Simulation summary

Calculations on SrAgVTe3 (space group P21/m) with DFT (PBEsol) yield a longitudinal sound velocity v<sub>l</sub> (polycrystalline) of 3.243 km/s, an aggregate shear-wave velocity V<sub>S</sub> of 1.747 km/s and a Θ<sub>D</sub> (elastic) of 195.9 K. Calculations on the (001) surface of NiCu (space group I41/amd) (8.7 Å film) with HSE06 hybrid DFT yield a net magnetization of 0.41 μB per atom.